First-principles data

ordered In0.125Ga0.875As (Pm) by LDA → calculated energy of the lowest unoccupied state relative to the highest occupied state 0.030 eV
Sn2Si5CGe6 (P1), neutral Ge vacancy (site 2 of 6), cell size N_atoms = 28 by r2SCAN → calculated energy of the lowest unoccupied state relative to the highest occupied state 0.000 eV
LiNbO3-type TiZnO3, substitutional Si impurity at the Zn site, sublattice concentration 1/8 by r2SCAN → calculated energy of the lowest unoccupied state relative to the highest occupied state 0.000 eV
B20 RuSi, substitutional Mo impurity at the Si site, sublattice concentration 1/16 by PBEsol → calculated energy of the lowest unoccupied state relative to the highest occupied state 0.000 eV
NbCu3S2Te2 (Cmm2), substitutional Cl impurity at the Te site, sublattice concentration 1/8 by DD-RSH-CAM → calculated energy of the lowest unoccupied state relative to the highest occupied state 1.236 eV, total magnetic moment per cell 1 μB, largest local magnetic moment (spin contribution) 0.631 μB
ordered Hf0.75Ti0.25SSe (P-3m1), neutral Ti self-interstitial, cell size N_atoms = 36 by r2SCAN+D3(BJ) → calculated energy of the lowest unoccupied state relative to the highest occupied state 0.000 eV
MnSr2AsO6 (I4/m), substitutional Br impurity at the O site (site 1 of 2), sublattice concentration 1/24 by PBEsol (remark: doubtful: the moment doesn't fit the electron count, so bands are partly filled on this k-mesh) → calculated energy of the lowest unoccupied state relative to the highest occupied state 0.000 eV
B1 GaN, substitutional Mo impurity at the Ga site, sublattice concentration 1/27 by HSE06 → calculated energy of the lowest unoccupied state relative to the highest occupied state 1.033 eV, total magnetic moment per cell 3 μB, largest local magnetic moment (spin contribution) 1.929 μB